With DFT-PBEsol, we obtain for FrCuAs in C2/m a θD from elastic constants of 138.2 K. With DFT-PBEsol, we obtain for TiRuRhZn in P4mm a θD from elastic constants of 422.9 K. With DFT-PBEsol, we obtain for MgAuZn2 in I4/mmm a θD from elastic constants of 259.1 K. Calculations on PdPt5Ge3 in Amm2 with PET-OMat-S (machine-learned potential) yield a θD from elastic constants of 174.6 K. Calculations on Ca2PdPt5Al4 in Cmmm with DFT-r2SCAN yield a θD from elastic constants of 346.6 K. Calculations on Zr6GaSb2 in P-62m with DFT-PBEsol yield a θD from elastic constants of 347.5 K. With DFT-PBEsol, we obtain for Hf2IrRhAs2 in P-4m2 a θD from elastic constants of 286.2 K. With DFT-PBEsol, we obtain for Sc6Au5Ga in Cmmm a θD from elastic constants of 240.6 K. Calculations on Ga2AlAsS3 in Cm with DFT-PBEsol yield a θD from elastic constants of 306.1 K. With DFT-r2SCAN, we obtain for TiRhSi in Pnma a θD from elastic constants of 518.5 K. Calculations on Hf6TiMoC6N2 in Imm2 with PET-OMat-S (machine-learned potential) yield a θD from elastic constants of 555.0 K. With DFT-PBEsol, we obtain for RuPd3Ni2 in P2/m (remark: doubtful: it relaxed to a cell whose proportions differ from the given one's by over 8%) a θD from elastic constants of 403.2 K.